First-principles data

- Ca2SiS4 in Fddd, (010) surface, 11.9 Å film: r2SCAN IP 6.17 eV
- Pt3TeS5 in Cm: rev-vdW-DF2 average volume per atom 19.7 A^3/atom
- BaAgCuSb2, (100) slab, ~7 Å thick, indexed on the ordered crystal's axes, outermost Cu replaced by Co: PBEsol net magnetization 0.07 Bohr magnetons per atom
- Ga3Al5Sb8 in R3m: LDA (remark: doubtful: it includes the strain energy of another functional's geometry) formation energy -0.12 eV atom⁻¹
- gallium(II) oxide(001) surface in P41212, d_slab = 9.0 Å: HSE06 vacuum work function 5.26 eV
- Ca2RhN2(001) surface in I4/mmm, d_slab = 6.1 Å: HSEsol (remark: doubtful: it includes the strain energy of another functional's geometry) surface energy per unit area 0.93 J/m2
- Pb8S3SeTe4 in R-3m, neutral Te vacancy (site 2 of 2), supercell size: 32 atoms: r2SCAN calculated widest band gap in the vicinity of the Fermi level 0.218 eV, calculated E_LUMO − E_HOMO 0.218 eV
- zinc orthosilicate-V in Imma, Zn-site Pb (site 3 of 3), sublattice concentration 1/8: r²SCAN-L (remark: doubtful: it includes the strain energy of another functional's geometry) substitution energy 2.37 eV